Simulation summary

According to r2SCAN, a neutral missing Ta atom (v_Ta) (site 5 of 7) in intermetallic Ta₁₃Mo₃ (Amm2, No. 38) (supercell size: 32 atoms) has a mean density of states in a window of roughly ±0.4 eV centred on EF of 1.051 states/eV per atom.
According to HSE06, a Co substitutional on Pd (Co_Pd) in intermetallic FePd₂Ni₇ (P2/m, No. 10) (1-in-6 replacement) has a mean density of states in a window of roughly ±0.4 eV centred on EF of 0.310 states/eV per atom, a degree of spin polarisation around EF of -31.16 % and a maximum atom-resolved spin moment of 3.414 μB.
According to PBEsol+D3(BJ)+SOC, intermetallic NbAu₂ (P6/mmm, No. 191) has a mean density of states in a window of roughly ±0.4 eV centred on EF of 0.339 states/eV per atom.
According to r2SCAN, a neutral C vacancy in YFeC (P42/mmc) (24-atom cell) (remark: doubtful) has a mean density of states in a window of roughly ±0.4 eV centred on EF of 0.559 states/eV per atom and a net spin magnetisation per cell of 14.58 μB.
At the HSE06 level, a neutral missing Ti atom (v_Ti) in intermetallic Ti₂NbAl₉ (Immm, No. 71) (supercell size: 36 atoms) (remark: doubtful: the average over energy may be far from the value at the Fermi level itself, and can even change the other way) shows a mean density of states in a window of roughly ±0.4 eV centred on EF of 0.272 states/eV per atom.
According to r²SCAN+rVV10, a Na substitutional on Ca (Na_Ca) (site 1 of 2) in calcium manganese nitride Ca₃MnN₄ (Pmn2₁, No. 31) (1-in-12 replacement) has a mean density of states in a window of roughly ±0.4 eV centred on EF of 0.263 states/eV per atom, a degree of spin polarisation around EF of 92.92 %, a net spin magnetisation per cell of 3 μB and a maximum atom-resolved spin moment of 0.819 μB.
At the r2SCAN level, La5ScAs2S (Cm) shows a mean density of states in a window of roughly ±0.4 eV centred on EF of 1.014 states/eV per atom, a Voigt–Reuss–Hill shear modulus of 22.01 GPa, an aggregate Young's modulus Y (VRH) of 57.05 GPa, an enthalpy of mixing ΔH_mix from the C2/m end members Sc₆As₂S and La₆As₂S of 50.63 meV/atom, a νH of 0.296 and a longitudinal sound speed in the polycrystalline material of 3.609 km/s.
According to r²SCAN+SOC, a neutral Au-on-Cu antisite (4-fold site) in Ba2AuCu3As4 (P-4m2) (40-atom cell) has a mean density of states in a window of roughly ±0.4 eV centred on EF of 0.370 states/eV per atom.